First-principles data

1. MnNi2 (space group No. 123): r²SCAN bulk modulus 176 GPa
2. Hf2Zr6N (space group No. 164): r²SCAN bulk modulus 112 GPa
3. pyrochlore lead pyrotantalate (space group No. 227): r²SCAN bulk modulus 173 GPa
4. K2Ag2Zn15 (space group R-3m): r²SCAN bulk modulus 64 GPa